Task: estimate the PBEsol, for the best-conducting or the mean polarisation result for IrGaGe (F-43m) (wavelength: 800, thickness: 10).
Answer: lowest plasmon energy (best-conducting or mean polarization) 18.90 eV

Q: What does PBE, for the best-conducting or the mean polarisation give for Na4SnSb3 (Pmm2) (wavelength: 633, thickness: 10)?
A: The lowest plasmon energy (best-conducting or mean polarization) is 1.28 eV.

Q: What does r2SCAN+rVV10, for the best-conducting or the mean polarisation give for half-Heusler MgPtSn?
A: The lowest plasmon energy (best-conducting or mean polarization) is 2.89 eV.

Task: estimate the r2SCAN, for the best-conducting or the mean polarisation result for Sc6Ir7Al16 (Fm-3m) (remark: above a zero of ε1 at 0.26 eV that is too damped to count).
Answer: lowest plasmon energy (best-conducting or mean polarization) 18.72 eV

Q: What does r2SCAN, for the best-conducting or the mean polarisation give for CuZnS4 (P2_1/c)?
A: The lowest plasmon energy (best-conducting or mean polarization) is 1.39 eV.

Q: What does PBEsol, for the best-conducting or the mean polarisation give for Ti3CSb (Cmcm) (wavelength: 633, thickness: 10)?
A: The lowest plasmon energy (best-conducting or mean polarization) is 18.43 eV.

Task: estimate the r2SCAN+rVV10, for the best-conducting or the mean polarisation result for Y2NiTe6 (Amm2).
Answer: lowest plasmon energy (best-conducting or mean polarization) 16.70 eV

Q: What does r2SCAN, for the best-conducting or the mean polarisation give for YPt2B (P6_222)?
A: The lowest plasmon energy (best-conducting or mean polarization) is 12.06 eV.

Q: What does r2SCAN+rVV10, for the best-conducting or the mean polarisation give for SrInN (P4/nmm) (wavelength: 633, thickness: 10)?
A: The lowest plasmon energy (best-conducting or mean polarization) is 10.77 eV and the photon energy for an interband contribution of 1 to the imaginary permittivity (light polarized along the best-conducting direction or polarization-averaged) is 0.42 eV.

Q: What does r2SCAN, for the best-conducting or the mean polarisation give for YIrP (P-6m2)?
A: The lowest plasmon energy (best-conducting or mean polarization) is 18.16 eV.

Task: estimate the r2SCAN, for the best-conducting or the mean polarisation result for YRe2AlC (Cmcm) (remark: above a zero of ε1 at 1.54 eV that is too damped to count).
Answer: lowest plasmon energy (best-conducting or mean polarization) 18.87 eV

Q: What does PBEsol, for the best-conducting or the mean polarisation give for Y6NiCu5Si6 (P-62m) (wavelength: 633, thickness: 10) (remark: above a zero of ε1 at 0.41 eV that is too damped to count)?
A: The lowest plasmon energy (best-conducting or mean polarization) is 14.71 eV.